orthorhombic CuGeO$_3$, Sb on the Ge site, dopant: Sb, 25%
functional: r2SCAN+rVV10
remark: not the ground state
total magnetization of the cell: 3.072 μ_B
largest local magnetic moment (spin contribution): 0.607 μ_B